diamond cubic Si in Fd-3m, Au on Si's site next to interstitial vanadium (V, which isn't a vacancy), charge +1, spin 1/2, about C2v symmetry, nucleus: Au with 4 Si at 2.40 to 2.46 Å and 1 V at 2.75 Å, part of the defect, 2.75 Å from the atom with the most spin | DD-PBE0 on HSE06 geometries (remark: transition-metal guests' couplings missed their lab check; the ground state is unsure; may be spin-contaminated; rough, as it's sensitive to the k-mesh; the orbital term is left out, and may be large) | A$_{iso}$(¹⁹⁷Au) 27.6 MHz | dipolar part T of the ¹⁹⁷Au hyperfine coupling (A∥ = a$_{iso}$ + 2T) -11.6 MHz